Computed values

Compound; Symmetry; Functional; Calculated band gap [eV]
Sn₂PbBaO₆; Fm3̄m; HSE06@PBE; 2.88